Computed values

formula & space group & functional & V$_{zz}$ at the Fr nucleus [×10²¹ V/m²] & asymmetry parameter of the electric field gradient at Fr & V$_{zz}$ at the Te nucleus [×10²¹ V/m²] & asymmetry parameter of the electric field gradient at Te \\
\hline
Fr$_{2}$Te$_{2}$Se$_{3}$ & C2/m & r2SCAN+rVV10 & 16.0 & 0.67 & -90.9 & 0.25 \\